methylated amorphous SiO2 (a model of SiOCH), with 2.8 Si-CH3 and 1.4 OH per nm², (2,4-dimethylpentadienyl)(ethylcyclopentadienyl)ruthenium adsorbed, 1.45 nm² cell | rev-vdW-DF2//r2SCAN+rVV10 (remark: not checked against measurements; one patch of a glass that a learned potential made; the slab may have a lower form) | non-dissociative adsorption energy (negative if bound) -0.83 eV
Ru (0001), bare, tetrakis(dimethylamido)hafnium adsorbed on a full inhibitor layer of methanesulfonic acid (bound by MeSO3H → CH3SO3* + ½ H2; 5.7 per nm²), less one molecule per cell,, 1.57 nm² surface unit cell | optB88-vdW//r2SCAN+rVV10 (remark: not checked against measurements; the inhibitors move aside, over an unknown barrier) | non-dissociative adsorption energy (negative if bound) -1.56 eV